Calculations on Rh$_5$InGa$_4$ (P4/mmm) with r2SCAN yield an E$_f$ of -0.69 eV per atom.
With r2SCAN+U, we obtain for Co$_2$F$_5$ (Cc) an E$_f$ of -2.17 eV per atom.
Calculations on TiV$_6$Mo$_3$ (P2$_1$/m) with r2SCAN yield an E$_f$ of -0.07 eV per atom.
Calculations on Ba$_3$YB$_{24}$ (P4/mmm) with r2SCAN yield an E$_f$ of -0.50 eV per atom.
With r2SCAN, we obtain for Hg$_2$Zn$_2$O$_2$(SO$_4$)$_2$·H$_2$O (Pbcm) an E$_f$ of -1.28 eV per atom.
Calculations on Tl$_2$HfF$_6$ (P$\bar{3}$m1) with r2SCAN yield an E$_f$ of -3.17 eV per atom.
With r2SCAN+U, we obtain for K2LiCoF6 (Immm) an E$_f$ of -2.81 eV per atom.
With r2SCAN+rVV10, we obtain for C$_9$H$_{11}$N$_3$O$_2$ (Cc) an E$_f$ of -0.09 eV per atom.
With r2SCAN, we obtain for YRuRhB$_2$ (I$\bar{4}$m2) an E$_f$ of -0.68 eV per atom.
Calculations on TiFeNiPt (Pmmm) with r2SCAN yield an E$_f$ of -0.56 eV per atom.
With r2SCAN, we obtain for La$_{12}$ScIn$_3$ (P4/mmm) an E$_f$ of -0.27 eV per atom.
Calculations on YScNiRu (P4mm) with r2SCAN yield an E$_f$ of -0.45 eV per atom.
With r2SCAN, we obtain for V$_3$MoRu (C2/m) an E$_f$ of -0.30 eV per atom.
Calculations on KPuBr$_5$ (C2/c) with r2SCAN+U yield an E$_f$ of -1.68 eV per atom.
With r2SCAN, we obtain for Ti$_6$MoNi$_5$ (Immm) an E$_f$ of -0.31 eV per atom.
Calculations on vanadium sesquioxide (P$\bar{1}$) with r2SCAN+U yield an E$_f$ of -2.49 eV per atom. Experiment gives V2O3 (R-3c) a formation enthalpy of -290 kcal/mol (298 K).
Calculations on LiBiAs$_2$O$_7$ (C2) with r2SCAN yield an E$_f$ of -1.52 eV per atom.
Calculations on BaPt$_2$Sn$_2$ (P4/nmm) with r2SCAN yield an E$_f$ of -0.86 eV per atom.
With r2SCAN, we obtain for CaIr6Ga12 (R-3m) an E$_f$ of -0.47 eV per atom.
With r2SCAN, we obtain for Ir2AuB2 (I4/mmm) an E$_f$ of -0.16 eV per atom.
Calculations on Fr$_3$Mn$_2$O$_8$ (R$\bar{3}$m) with r2SCAN+U yield an E$_f$ of -1.53 eV per atom.
With r2SCAN, we obtain for Nb3WMo (C2/m) an E$_f$ of -0.06 eV per atom.
With r2SCAN+U, we obtain for Na$_3$NpBr$_6$ (P2$_1$/c) an E$_f$ of -1.84 eV per atom.
With r2SCAN, we obtain for Sc$_2$NbCu (P4/mmm) an E$_f$ of -0.04 eV per atom.